Computed values

Crystal  Symmetry  Functional  Result
SrCa8As6  R-3  r2SCAN+rVV10  √⟨u²⟩ per Cartesian component for Sr at 298 K 0.111 Å; √⟨u²⟩ per Cartesian component for Ca at 298 K 0.117 Å; √⟨u²⟩ per Cartesian component for As at 298 K 0.106 Å
PrAu2Si2  I4/mmm  DFT (r2SCAN)  √⟨u²⟩ per Cartesian component for Pr at 298 K 0.079 Å; √⟨u²⟩ per Cartesian component for Au at 298 K 0.098 Å; √⟨u²⟩ per Cartesian component for Si at 298 K 0.083 Å
ZnCrP2O7  P-1  r2SCAN+U  √⟨u²⟩ per Cartesian component for Zn at 298 K 0.089 Å; √⟨u²⟩ per Cartesian component for Cr at 298 K 0.089 Å; √⟨u²⟩ per Cartesian component for P at 298 K 0.068 Å; √⟨u²⟩ per Cartesian component for O at 298 K 0.095 Å
pilsenite (Bi4Te3)  -  r2SCAN+rVV10  √⟨u²⟩ per Cartesian component for Bi at 298 K 0.120 Å; √⟨u²⟩ per Cartesian component for Te at 298 K 0.106 Å